Simulation summary

[r2SCAN+rVV10] free-standing (110) slab of cubic (Fm-3m) HfO₂ with 12 cation layers, adsorbate-free, no symmetry breaking allowed (remark: this method missed its lab check; keeps its phase only while its symmetry is held): change from the bulk in the spacing between cation layers 1 and 2 (counted from the surface, mean of both faces) = -22.8 %, change from the bulk in the spacing between cation layers 2 and 3 (counted from the surface, mean of both faces) = 14.7 %, change from the bulk in the spacing between cation layers 3 and 4 (counted from the surface, mean of both faces) = -7.2 %, change from the bulk in the spacing between cation layers 4 and 5 (counted from the surface, mean of both faces) = 4.3 %, change from the bulk in the spacing between cation layers 5 and 6 (counted from the surface, mean of both faces) = -2.8 %, change from the bulk in the spacing between cation layers 6 and 7 (counted from the surface, mean of both faces) = 2.3 %